Simulation summary

alpha-quartz silicon(IV) oxide [P3221], nearest-neighbor Li_i–Sn_Si pair, charge +1, atom: Li with 4 O at 1.96 to 1.97 Å and 1 Si at 2.57 Å, part of the defect by PBEsol ΔSCF on r2SCAN geometries (remark: such values missed their lab check, which had only other elements) -> Li 1s core-level shift with respect to the lithium interstitial in the +1 charge state -0.37 eV
monoclinic hafnium(IV) oxide [P21/c], Li_i, charge +1, atom: Li with 5 O at 1.81 to 2.17 Å and 3 Hf at 2.42 to 2.83 Å, part of the defect by r2SCAN ΔSCF (remark: such values missed their lab check, which had only other elements) -> Li 1s core-level binding energy shift relative to substitutional Li on the Hf site in charge state -3 1.23 eV, Li 1s initial-state CLS vs. Li_Hf (q = -3) 1.95 eV, Li 1s XPS shift due to final-state effects (referenced to lithium substituting for hafnium in the -3 charge state) -0.72 eV